- the gas-phase dissociative electron attachment e⁻ + SiCl(OH) → Si(OH) + Cl⁻: CCSD(T)//ωB97X-D3(BJ) (remark: not checked against measurements) 0 K thermochemical limit for the reaction 1.08 eV
- gas-phase electron-impact dissociative ionization e + SnH3(NCO) → SnH2(NCO)⁺ + H + 2e: B2GP-PLYP-D3(BJ)//ωB97X-D3(BJ) (remark: not checked against measurements) 0 K thermochemical limit for the reaction 10.83 eV
- gas-phase ion-pair formation e⁻ + SH(OMe) → SH⁻ + OCH3⁺ (rearranged) + e⁻: CCSD(T)//ωB97X-D3(BJ) (remark: not checked against measurements) 0 K thermochemical limit for the reaction 7.43 eV
- H⁻ + HSCHCH2SH⁺ (rearranged) ion-pair channel of gas-phase HSCH2CH2SH under electron impact, parent molecule: 1,2-ethanedithiol: r2SCAN-D4//ωB97X-D3(BJ) (remark: not checked against measurements) 0 K thermochemical limit for the reaction 9.97 eV